Computed values

- CaGaN3Si (space group Cc, no. 9): DFT-r2SCAN magnetic moment 0.00 Bohr magnetons per atom
- AlHf9Si4 (space group I4/mcm, no. 140): DFT-r2SCAN magnetic moment 0.00 Bohr magnetons per atom
- Sr2Pd2Al (space group Fdd2): DFT-r2SCAN magnetic moment 0.00 Bohr magnetons per atom
- S32Ta3V14 (space group P-3m1, no. 164): DFT-r2SCAN (remark: the magnetic order is undecided) magnetic moment 0.31 Bohr magnetons per atom
- CTi3Zn3 (space group Fd-3m, no. 227): DFT-r2SCAN magnetic moment 0.14 Bohr magnetons per atom
- Al11Ga4Li5N10O10 (space group Pmc2_1, no. 26): HSEsol magnetic moment 0.00 Bohr magnetons per atom
- K2Sn2O3 (space group C2/m): r2SCAN+rVV10 magnetic moment 0.00 Bohr magnetons per atom
- RbZr2Ti4Si10AsTe (space group Imm2): DFT-r2SCAN magnetic moment 0.00 Bohr magnetons per atom
- ZnUO4 (space group Cmmm): r2SCANh magnetic moment 0.00 Bohr magnetons per atom
- CaLaGe3 (space group Cmcm): DFT-PBEsol magnetic moment 0.00 Bohr magnetons per atom
- ThOTe (space group P4/nmm): r2SCAN+rVV10 magnetic moment 0.00 Bohr magnetons per atom
- CuF6LiSe2Sr4 (space group P-4m2, no. 115): DFT-r2SCAN magnetic moment 0.00 Bohr magnetons per atom
- Li5Mo7N12 (space group C2/m): DFT-r2SCAN (remark: the magnetic order is undecided) magnetic moment 0.04 Bohr magnetons per atom
- WAs2O7 (space group P21/c): r2SCAN+U magnetic moment 0.00 Bohr magnetons per atom
- LaMg2TaN4 (space group I-42m): DFT-r2SCAN magnetic moment 0.00 Bohr magnetons per atom
- BCu4Ga3Te8 (space group C2, no. 5): r2SCAN+rVV10 magnetic moment 0.00 Bohr magnetons per atom
- HgO36Pb12Zr11 (space group P1, no. 1): DFT-HSE06 magnetic moment 0.00 Bohr magnetons per atom
- Hg7MoP13 (space group P-3, no. 147): DFT-r2SCAN (remark: the magnetic order is undecided) magnetic moment 0.14 Bohr magnetons per atom
- F2GaH2N (space group P2_12_12_1, no. 19): vdW-DF3-opt2 magnetic moment 0.00 Bohr magnetons per atom
- Al7KMgNb8O48Sr15 (space group R3m, no. 160): DFT-r2SCAN magnetic moment 0.00 Bohr magnetons per atom
- Hf2O6Th (space group Pnma, no. 62): DFT-HSE06 magnetic moment 0.00 Bohr magnetons per atom
- NSi (space group Pnnm, no. 58): DFT-r2SCAN magnetic moment 0.00 Bohr magnetons per atom
- Ba3InN3 (space group P6_3/m, no. 176): DFT-r2SCAN magnetic moment 0.00 Bohr magnetons per atom
- CuZn2Al3O8 (space group R-3m): DFT-r2SCAN magnetic moment 0.00 Bohr magnetons per atom